Simulation summary

With RPBE, we obtain for TaVTe8 in P422 a mean density of states in a window of roughly ±0.4 eV centred on EF of 0.325 states/eV per atom, a spin polarization around the Fermi energy of 2.91 % and a maximum spin magnetic moment on a single atom of 1.211 Bohr magnetons. With optB86b-vdW, we obtain for a Cd_Sb center in Ti₃Sb in #223 (Cd doping level: 25%) (remark: doubtful: the average over energy may be far from the value at the Fermi level itself, and can even change the other way) a mean density of states in a window of roughly ±0.4 eV centred on EF of 1.414 states/eV per atom. With DFT (LDA), we obtain for Sn₂Ge₂Te₃Se in #6 a mean density of states in a window of roughly ±0.4 eV centred on EF of 0.098 states/eV per atom and an excess enthalpy over a mechanical mixture of Pmn21 SnGeSe₂ and Pmn21 SnGeTe₂ of 17.75 meV atom⁻¹. Calculations on a neutral V_C center in LaBC in #107 (supercell size: 24 atoms) with optB88-vdW yield a mean density of states in a window of roughly ±0.4 eV centred on EF of 0.390 states/eV per atom. Calculations on L12 Co₃Ti with DFT-PBEsol yield a mean density of states in a window of roughly ±0.4 eV centred on EF of 1.197 states/eV per atom, a spin polarization around the Fermi energy of -44.86 % and a maximum spin magnetic moment on a single atom of 0.913 Bohr magnetons. Calculations on Ti₃HfSi₄ in #6 with DFT-PBE yield a mean density of states in a window of roughly ±0.4 eV centred on EF of 0.401 states/eV per atom. With DFT-r2SCAN, we obtain for a neutral V_Ti center (site 6 of 7) in Ti₇HfSi₈ in #6 (supercell size: 32 atoms) a mean density of states in a window of roughly ±0.4 eV centred on EF of 0.434 states/eV per atom. Calculations on WMoAl10 in P312 with DFT-PBEsol yield a mean density of states in a window of roughly ±0.4 eV centred on EF of 0.190 states/eV per atom, a modulus of rigidity (Hill average) of 101.8 GPa, a Hill Young's modulus EH of 242.3 GPa, an elastic constant C11 of 250.0 GPa, an elastic constant C12 of 67.42 GPa and an elastic constant C13 of 61.86 GPa. With DFT-PBEsol, we obtain for a neutral V_Ce center in cerium arsenide in #225 (supercell size: 32 atoms) a mean density of states in a window of roughly ±0.4 eV centred on EF of 4.035 states/eV per atom, a spin polarization around the Fermi energy of 48.21 % and a maximum spin magnetic moment on a single atom of 0.486 Bohr magnetons. Calculations on a neutral V_Nb center (next to 3 C and 1 N) in Nb₂CN in #156 (supercell size: 36 atoms) with DFT-PBE yield a mean density of states in a window of roughly ±0.4 eV centred on EF of 0.555 states/eV per atom. With r2SCAN+rVV10, we obtain for a neutral O interstitial in MoN in P3m1 (36-atom cell) a mean density of states in a window of roughly ±0.4 eV centred on EF of 0.423 states/eV per atom. With DFT-PBEsol, we obtain for WMoTi₂S₈ in #6 a mean density of states in a window of roughly ±0.4 eV centred on EF of 0.291 states/eV per atom. With DFT-r2SCAN, we obtain for a Zn_Ni center in dinickel boride in #140 (1 of 16 replaced) a mean density of states in a window of roughly ±0.4 eV centred on EF of 0.519 states/eV per atom. Calculations on RuHfSr₂O₆ in #87 with DFT-PBEsol (remark: doubtful: the average over energy may be far from the value at the Fermi level itself, and can even change the other way) yield a mean density of states in a window of roughly ±0.4 eV centred on EF of 0.299 states/eV per atom and a spin polarization around the Fermi energy of -60.66 %. Calculations on a neutral N vacancy (site 3 of 3) in Ga2Al2N3P in Cm (32-atom cell) with DFT (LDA) (remark: doubtful) yield a mean density of states in a window of roughly ±0.4 eV centred on EF of 0.101 states/eV per atom. Calculations on a Si_Ge center in Co₇Sc₄Ge₆ in #229 (Si doping level: 16.7%) with DFT-PBEsol yield a mean density of states in a window of roughly ±0.4 eV centred on EF of 0.612 states/eV per atom. With TPSS, we obtain for a Zn_Ag center (site 1 of 2) in orthorhombic SnAg₃ (Zn doping level: 16.7%) a mean density of states in a window of roughly ±0.4 eV centred on EF of 0.267 states/eV per atom. Calculations on WN in P63/mmc with LAK yield a mean density of states in a window of roughly ±0.4 eV centred on EF of 0.389 states/eV per atom. Calculations on an O_S center in SnNbS₂ in #194 (O doping level: 25%) with DFT (LDA) yield a mean density of states in a window of roughly ±0.4 eV centred on EF of 0.284 states/eV per atom. Calculations on Nb₂Zr₄SiCN₄ in #8 with DFT-r2SCAN yield a mean density of states in a window of roughly ±0.4 eV centred on EF of 0.422 states/eV per atom. Calculations on a neutral Nb_Ti center in Al₂Ru₄NbTi in #166 (supercell size: 32 atoms) with DFT-r2SCAN (remark: doubtful) yield a mean density of states in a window of roughly ±0.4 eV centred on EF of 0.359 states/eV per atom. Calculations on a Co_Fe center in iron in #63 (biaxial ε∥ = +1.5% on (101̄0), 12.5% Co) with DFT-PBE (remark: doubtful) yield a mean density of states in a window of roughly ±0.4 eV centred on EF of 1.550 states/eV per atom. With DFT-PBE, we obtain for O substituting for N in rock-salt TiN in Fm-3m (1 in 16) a mean density of states in a window of roughly ±0.4 eV centred on EF of 0.404 states/eV per atom. Calculations on W2Mo2Se3Te5 in Pm with optB88-vdW yield a mean density of states in a window of roughly ±0.4 eV centred on EF of 0.300 states/eV per atom.